According to r²SCAN+rVV10, C22H28Cd3N2O14P2 (P-1) has a number of 2p electrons per nitrogen atom in filled states of 3.2, a normalized first moment of the occupied N 2p projected density of states about the VBM of -6.54 eV, a number of 1s electrons per hydrogen atom in filled states of 0.7, a normalized first moment of the occupied H 1s projected density of states about the VBM of -5.03 eV, a number of 4d electrons per cadmium atom in filled states of 10 and a normalized first moment of the occupied Cd 4d projected density of states about the VBM of -6.03 eV.
According to r²SCAN+rVV10, C12H4Cl4S4 (#14) has a number of 2p electrons per carbon atom in filled states of 3.0, a number of 1s electrons per hydrogen atom in filled states of 0.7, a normalized first moment of the occupied H 1s projected density of states about the VBM of -6.16 eV, a number of 3p electrons per sulfur atom in filled states of 4.1, a normalized first moment of the occupied S 3p projected density of states about the VBM of -3.10 eV and a number of 3p electrons per chlorine atom in filled states of 5.1.
According to DFT (r2SCAN), Y3ZnGa2 (P-3m1) has an ε″ (interband, 0.5 eV) of 17, an ε″ (interband, 0.75 eV) of 7.2, an ε″ (interband, 1 eV) of 15, an ε″ (interband, 1.25 eV) of 26, an ε″ (interband, 1.5 eV) of 34 and an ε″ (interband, 2 eV) of 27.
According to r²SCAN+rVV10, RbAlThTe4 (#11) has an average Bader volume of Rb of 30.1 Å3, an average Bader volume of Al of 7.5 Å3, an average Bader volume of Th of 24.6 Å3 and an average Bader volume of Te of 48.0 Å3.
According to DFT (r2SCAN), Sc2Ni3 (Immm) has a number of 3d electrons per scandium atom in filled states of 1.9, a barycentre of the filled part of the Sc 3d band referenced to the Fermi energy of -2.28 eV, a number of 3d electrons per nickel atom in filled states of 8.9 and a barycentre of the filled part of the Ni 3d band referenced to the Fermi energy of -2.10 eV.
According to r²SCAN+U, V4O5F7 (#1) has a me* of 3.20 mₑ.
According to hybrid DFT (HSE06), RbCeIn2I6 (#146) has a maximum magnitude of the atomic-sphere moment μ(Ce) of 1.01 μB.
According to DFT (r2SCAN), HoPS4 (holmium thiophosphate) (#142) has a mh (∥ ab) of 2.1 mₑ and a hole effective mass along [001] of 0.98 mₑ.
According to DFT (r2SCAN), KBaSbO4 (#107) has a shear modulus μ of 49.9 GPa, an E of 128 GPa, a Poisson's ratio ν of 0.28, a ρ_calc of 5.52 g cm⁻³, an inverse volume compressibility of 96.0 GPa and a universal elastic anisotropy index of 1.1.
According to DFT (r2SCAN), YbMg2Cu9 (#194) has a plasma frequency of 4.75 eV, a Fermi velocity vF (rms) of 5.50 ×10⁵ m/s, a product of resistivity and mean free path of 12.9 ×10⁻¹⁶ Ω m², an ωp,min of 3.80 eV, a largest intraband plasma frequency of 6.23 eV and a ρλ along the most favorable axis of 8.31 ×10⁻¹⁶ Ω m².
According to r²SCAN+U, CaV2O4 (#160) has an electron DOS effective mass of 17 mₑ, a 300 K effective density of conduction-band states NC of 1.8e+21 cm^-3, a spacing of the two lowest conduction bands in the spin channel of the CBM of 0.00 eV, a mh* of 8.5 mₑ, a hole density-of-states effective mass of 7.2 mₑ and a VB effective density of states at 300 K of 4.8e+20 cm^-3.
According to DFT (r2SCAN), Mg2Ti3O8 (#12) has an average Bader volume of Mg of 5.2 Å3, an average Bader volume of Ti of 6.7 Å3 and an average Bader volume of O of 13.8 Å3.